DFT results

## Mg2ZnCdSSe3 [Cm], (2,2) superlattice
r2SCAN results
mean electron effective mass: 0.17 electron masses

## MoPt2-type VPt2
vdW-DF3-opt2 results
density of states within about 0.4 eV of the Fermi level: 0.731 states/eV per atom